Compound  Space group  Case  Method  Remark  Result
CoCu5Sn6  R-3  -  PET-OMat-S (machine-learned potential)  -  arithmetic mean of the Voigt and Reuss shear moduli 30.17 GPa; isotropic Young's modulus in the Voigt–Reuss–Hill (VRH) scheme 80.63 GPa; elastic tensor component C11 114.7 GPa; elastic tensor component C12 75.30 GPa; elastic tensor component C13 57.71 GPa; elastic tensor component C33 128.8 GPa
Sr3LaTaAl3O12  Amm2  neutral point defect V_Al (site 2 of 2), vs. pure elements, 40 atoms/cell  DFT-HSE06  doubtful: it includes the strain energy of another functional's geometry  formation enthalpy 15.7 eV